Computed values

Ru(0001), with a quarter layer of O in hcp hollows (2×2), surface Ru atom (bonded to H and 9 Ru; 1.2 Å below the adsorbate-free surface's top heavy atom; one of 3 alike) beside intact adsorbed Al(NMe2)3, coverage 0.99 per nm²; r2SCAN on r2SCAN+rVV10 geometries; Q_Bader of Ru (ground state): 0.01 e; q_Bader(Ru) with the core hole (hole charge included): -0.28 e